Calculations on cubic Cu₃ZnO₄ [No. 215] with PBEsol yield a density of 5.910 g/cm³, a mean distance to the nearest neighbour of 1.938 Å, a lattice constant a of 4.480 Å and a mean distance from Cu to its 4 nearest neighbours of 1.936 Å.

With PBEsol, we obtain for HgBe4STe4 [R3m] a volume of 23 Å³/atom.

With PBEsol, we obtain for monoclinic La₂HfZrO₇ [No. 8] (at 15 GPa) a static dielectric constant of 23.

Calculations on tetragonal BaLaZr₂O₆ [No. 123] with vdW-DF-cx yield a density of states within about 0.2 eV of the Fermi level of 0.336 states/eV per atom.

Calculations on tetragonal Sr₄Sb₂O [No. 107] with r2SCAN yield a bulk modulus of 42 GPa.

With optB86b-vdW, we obtain for orthorhombic TaPSe [No. 71] a formation energy of -0.7 eV/atom.

Calculations on trigonal TaTiMo₄ [No. 164] with HSE06 yield a density of states within about 0.2 eV of the Fermi level of 0.669 states/eV per atom.

Calculations on cubic ScZn₂ [No. 227] with PET-MAD-S 1.6 (machine-learned potential) yield a formation energy of -0.4 eV/atom.